Simulation summary

[rev-vdW-DF2] Sb4S3Se2Te (space group P3m1), -1.5% uniaxial strain along [1-100]: atomic volume = 27.1 Å^3/atom
[PBEsol] tetragonal SmRhP (space group I4_1md, #109): magnetic moment = 1.83 μ_B/atom
[PBEsol] tetragonal Zr4PtCu (space group I422, #97): formation enthalpy = -0.47 eV per atom
[OFR2] orthorhombic Mg3TeSe2 (space group Immm, #71): mh* (harmonic average over directions) = 0.493 m_e
[PBEsol] tetragonal RbKCdO2 (space group I4mm, #107): CBM effective mass = 0.66 m_e
[PBEsol] tetragonal ReCr8 (space group I4/mmm, #139): DOS within ~0.2 eV of EF = 0.806 states/eV per atom
[SevenNet-0 (machine-learned potential)] RuCo2NiAl4 (space group P4/mmm), +1.2% biaxial strain in the (100) plane: atomic volume = 12.4 Å^3/atom
[SCAN] tetragonal Fe7InN2 (space group P4/mmm, #123): magnetic moment = 1.75 μ_B/atom
[PET-OMAD-S (machine-learned potential)] trigonal In5AlN4P2 (space group P3m1, #156): formation enthalpy = -0.08 eV per atom
[M06-SX] cubic CuFe5Se8 (space group F-43m, #216) (remark: doubtful): theoretical E_gap = 0.00 eV
[WC] rhombohedral PbZrO3 (space group R-3c, #167), +1.5% shear strain between [1-100] and [0001]: mh* (harmonic average over directions) = 0.758 m_e
[SOGGA11-X] orthorhombic KNa2P (space group Pmmn, #59): theoretical E_gap = 2.23 eV